Calculated properties

| Compound | Space group | Theory | Critical temperature for superconductivity with Coulomb parameter μ* = 0.10 [K] | Critical temperature for superconductivity with Coulomb parameter μ* = 0.16 [K] |
|---|---|---|---|---|
| Zr₅Te₄ | I4/m, tetragonal | DFT-r2SCAN | 0.85 | 0.15 |
| Y₂PdCuGa₄ | Amm2, orthorhombic | DFT-r2SCAN | 0.00 | 0.00 |
| YScPd | Pnma, orthorhombic | DFT-r2SCAN | 0.95 | 0.22 |
| LaAl4 | I4/mmm | DFT-r2SCAN | 2.3 | 0.75 |
| ScZnGe | P6₃/mmc, hexagonal | DFT-r2SCAN | 0.00 | 0.00 |
| Sc8C3N | R-3m | DFT-r2SCAN | 0.00 | 0.00 |
| Pt2In3 | P-3m1 | DFT-r2SCAN | 0.00 | 0.00 |
| BaPtSb | P6̄m2, hexagonal | DFT-r2SCAN | 2.5 | 1.3 |
| Y4ZnTe3 | Cmmm | DFT-r2SCAN | 0.00 | 0.00 |
| NiIr₂ | Immm, orthorhombic | PBEsol with spin–orbit coupling | 0.29 | 0.00 |
| Cu3Au-type ScPt₃ | - | PBEsol with spin–orbit coupling | 0.00 | 0.00 |
| C49 HfSi2 | Cmcm | PBEsol with spin–orbit coupling | 0.00 | 0.00 |
| L21 MgNi₂Sb | - | DFT-r2SCAN | 2.0 | 0.80 |
| L12 Ni₃Si | - | DFT-r2SCAN | 0.00 | 0.00 |
| SrPd₄B | Pnma, orthorhombic | DFT-r2SCAN | 0.00 | 0.00 |
| Ba₂Ru₂As₂N | C2/m, monoclinic | DFT-r2SCAN | 1.9 | 0.48 |